LDA gives rhombohedral Zn$_4$Mg$_4$S$_5$Se$_3$ in R3m (remark: doubtful: it includes the strain energy of another functional's geometry) a ΔH$_f$ of -1.07 eV/atom.

r2SCAN gives tetragonal Mg$_2$Ba$_2$As$_2$O in I4/mmm an atomic volume of 23.7 Å^3/atom.

HSE06 gives orthorhombic AlY$_3$Sc$_2$N$_6$ in Cmmm a calculated minimum direct energy gap of 1.462 eV.

r²SCAN+D3(BJ) predicts that hexagonal ordered GaSe$_{0.75}$S$_{0.25}$ in P6$_3$mc (-2.4% biaxial strain in the (0001) plane) has an atomic volume of 23.0 Å^3/atom.

mBEEF gives trigonal Al$_6$P$_3$AsSb$_2$ in P3m1 (+1% uniaxial strain along [0001]) an energy relative to the unstrained structure of 1.066 meV per atom and a uniaxial normal stress (compression negative) of 1.468 GPa.

LDA gives tetragonal BeSe in P4/nmm (+0.5% uniaxial strain along [100]) a min. optical phonon freq. at Γ (imag. as negative) of 130.9 cm⁻¹.

mBJ predicts that tetragonal FrCs2TaO4 in I-42m has a calculated band gap of 5.25 eV.

LDA predicts that tetragonal Mg$_2$NaKAs$_2$ in P4mm has a CBM effective mass of 0.13 mₑ.

HSE06+D3(BJ) gives trigonal TiSn$_2$S$_2$Se$_4$ in P-3m1 a calculated minimum direct energy gap of 0.826 eV.

rVV10 predicts that rhombohedral Bi$_4$S$_3$SeTe$_2$ in R3m has a ΔH$_f$ of -0.36 eV/atom.

PET-MAD-S 1.6 (machine-learned potential) gives Hg2Zn3Se5 in R3m a shear modulus (VRH average) of 21.34 GPa, a polycrystalline Young's modulus (Hill) of 56.50 GPa, a c$_{11}$ of 82.73 GPa, a c$_{12}$ of 36.77 GPa, a c$_{13}$ of 34.86 GPa and a c$_{33}$ of 106.0 GPa.

revTPSS gives tetragonal Mo$_2$YLaB$_2$N$_2$ in P4mm an atomic volume of 13.8 Å^3/atom.

TM predicts that triclinic AlTlHgSeTe$_3$ in P1 has a ΔH$_f$ of -0.24 eV/atom.

BLYP+SOC gives Pb4PtS4Se in R-3m (remark: doubtful: it includes the strain energy of another functional's geometry) a ΔH$_f$ of -0.25 eV/atom.

SevenNet-0 (machine-learned potential) predicts that orthorhombic Al$_5$Ta$_3$ in Cmmm has a ΔH$_f$ of -0.32 eV/atom.

HSE06 predicts that Sc2AuIn in P4/mmm (at 2 GPa) (remark: doubtful) has an average Fermi velocity of 6.171 10⁵ m/s.

HISS predicts that hexagonal Al$_3$Ti$_2$Hf$_2$ in P6/mmm has a N(E) within ~0.2 eV of E$_F$ of 0.304 states/eV per atom.

r2SCAN predicts that rhombohedral PtTi$_4$ in R-3m has a ρ of 7.991 g/cm3, an average nearest-neighbor distance ⟨d$_{NN}$⟩ of 2.674 Å, a unit-cell edge length a of 4.476 Å, a c of 13.89 Å and an average Ti-site bond length (14 nearest neighbors) of 2.934 Å.

r2SCAN gives triclinic Bi$_3$AgS$_6$ in P-1 (+0.8% uniaxial strain along [010]) an atomic volume of 24.8 Å^3/atom.

r2SCAN gives tetragonal Al$_2$CuPt in I4/mmm a ΔH$_f$ of -0.69 eV/atom.

LDA predicts that gamma′-GaSe in R-3m has a calculated band gap of 0.63 eV. Measurements on GaSe (phase not stated) find a band gap of 2.05 eV (298 K).

HSE06 gives trigonal HgMg$_5$Se$_4$Te$_2$ in P3m1 a ΔH$_f$ of -1.10 eV/atom.

r2SCAN gives CdZnSn2Sb4 in I-4 (remark: without LO-TO splitting) a maximum zone-center phonon frequency (no LO-TO splitting) of 187 cm⁻¹.

GW (G0W0 from PBE) gives cubic NiMnTaTi in F-43m a N(E) within ~0.2 eV of E$_F$ of 1.190 states/eV per atom and an average Fermi velocity of 2.562 10⁵ m/s.